First-principles data

Formula	Space group	Case	Method	Remark	Initial-state shift in O 1s core-electron binding energy (ΔCEBE) from its perfect-crystal value, for a single atom 1.3 Å from the defect center [eV]	Initial-state shift in O 1s core-electron binding energy (ΔCEBE) from its perfect-crystal value, for a single atom 1.5 Å from the defect center [eV]	Initial-state EB(defective) − EB(pristine) for O 1s, averaged over 2 atoms 2.5 Å from the defect center [eV]	Initial-state EB(defective) − EB(pristine) for O 1s, averaged over 2 atoms 2.6 Å from the defect center [eV]	Initial-state shift in O 1s core-electron binding energy (ΔCEBE) from its perfect-crystal value, for a single atom 3.3 Å from the defect center [eV]	Initial-state shift in O 1s core-electron binding energy (ΔCEBE) from its perfect-crystal value, for a single atom 3.4 Å from the defect center [eV]
InGaZnO4	No. 10	Si_Ga-Al_Ga pair, row-ordered Ga/Zn, charge state +1	r2SCAN meta-GGA	such values missed their lab check	0.45	-0.44	0.75	0.25	0.70	0.10